First-principles data

FeSi3Zr3 (space group #12) / r2SCAN (remark: metallic, and in good metals electrons carry most of the heat) / K/G 1.55 / longitudinal wave velocity 6.83 km s⁻¹ / transverse speed of sound 4.02 km s⁻¹ / average elastic wave velocity v_m 4.46 km s⁻¹ / Debye temperature θ_D 519 K / amorphous limit of the lattice thermal conductivity 1.3 W/m-K
Cl7FeTe (space group #1) / r²SCAN+U+rVV10 / K/G 1.86 / longitudinal wave velocity 2.66 km s⁻¹ / transverse speed of sound 1.49 km s⁻¹ / average elastic wave velocity v_m 1.66 km s⁻¹ / Debye temperature θ_D 162 K / amorphous limit of the lattice thermal conductivity 0.34 W/m-K